Calculated properties

We ran a mean-field microkinetic model on RPBE//rev-vdW-DF2 (worse than guessing on published processes) on thermal ALD of Ir on Ir(111) from IrCp(CO)2, then O2, then NH3 (doses: 10 Pa for 2 s then 100 Pa for 10 s then 100 Pa for 10 s, with 5 s purges) (remark: this model missed its lab check; the precursor already loosens a ligand as it lands; the model has no sink for the precursor's carbon, so any that stays limits growth; etching; that may be false, as this functional puts deposition too far uphill; etching may be this functional's error) and found that its net Ir growth per cycle (400 °C) is -44000 atoms/nm².

We ran a mean-field microkinetic model on rev-vdW-DF2 (worse than guessing on published processes) on the Ir(acac)(CO)$_2$/purge/Si$_2$H$_6$/purge thermal ALD sequence for IrSi on IrSi(011) (Si termination, axes b < a < c) (doses: 10 Pa for 2 s then 100 Pa for 10 s, with 5 s purges, acac: acetylacetonate) (remark: this model missed its lab check; growth from the precursor alone may be false; the precursor already loosens a ligand as it lands; the model has no sink for the precursor's carbon, so any that stays limits growth; saturation is unsure, as dense layers rebuild the surface; unlimited, CVD-like growth from an endless supply of gas, off the film's composition, with solid SiO2 favoured; the amount may depend on the film's assumed reach) and found that its net Ir growth per cycle (400 °C) is 35 atoms/nm² and its net Si growth per cycle (400 °C) is 58 atoms/nm².